Formula	Space group	System	Functional	Remark	Isotropic component of the ⁹¹Zr hyperfine tensor [MHz]
monoclinic zirconia	P2_1/c, No. 14	Rh_Zr center, charge 0, spin 1/2, about C1 symmetry, nucleus: Zr with 7 O at 2.07 to 2.27 Å, 3.61 Å from the atom with the most spin	PBEsol on HSE06 geometries	hardly checked against measurements for such a metal; the isotropic part is numerically unsure by about 3 MHz; the isotropic part lacks core polarization	-3.55